Formula & Symmetry & System & Method & Remark & Result & measured \\
\hline
Ga4B2P5Sb & P3m1 & - & PBEsol & - & mean density of states in a window of roughly ±0.4 eV centred on E$_F$ 0.106 states/eV per atom & - \\
Ge2As2Te5 & P-3m1 & neutral As vacancy, 36-atom cell, from the pure elements & SevenNet-0 (machine-learned potential) & doubtful: it includes the strain energy of another functional's geometry & formation energy E$_f$ 0.3 eV & - \\
ordered Si$_{0.5}$Ge$_{0.5}$ (110) & Imm2, No. 44 & 6.9 Å film, hydrogen-capped & LDA & - & ionization potential 4.4 eV & - \\
Bi2Sb2SeTe5 & Cm & (010) surface, 4.3 Å film & PBEsol & - & ionization potential 4.9 eV & - \\
Sn$_3$SiGe$_3$C & R3m, No. 160 & - & PBE & - & formation energy 0.3 eV/atom & - \\
t-ZrO$_2$ (100) & - & 9.0 Å film & PBE & - & ionization potential 5.1 eV & - \\
As$_2$O$_3$ & Fdd2, No. 43 & atomically thin sheet, 3 layers & PBE+D3(BJ) & - & calculated VBM–CBM gap 3.6 eV & bulk As2O3 (monoclinic, P21/c): band gap = 4.0 eV \\
AlB2-type NbB$_2$ & - & - & PBE & - & mean density of states in a window of roughly ±0.4 eV centred on E$_F$ 0.316 states/eV per atom & - \\
HfMoCN & P3, No. 143 & V$_{\mathrm{Mo}}^{×}$ center (3-fold site), 36-atom cell & PBEsol & - & average outward breathing displacement of the defect's nearest neighbours 0.195 Å; maximum host-atom displacement 0.199 Å & - \\
lautite (CuAsS) & Pnma & (010) surface, 7.7 Å film & r2SCAN & - & work function φ 5.2 eV & - \\
Sr$_2$MgH$_6$ (10$\bar{1}$0) & P$\bar{3}$m1, No. 164 & 18.7 Å film & PBE+D3(BJ) & - & CBM depth below vacuum 1.2 eV & - \\
PdPtSbBi & P3m1 & - & PBE & - & unit cell dimension a 4.273 Å; lattice parameter c 5.664 Å & - \\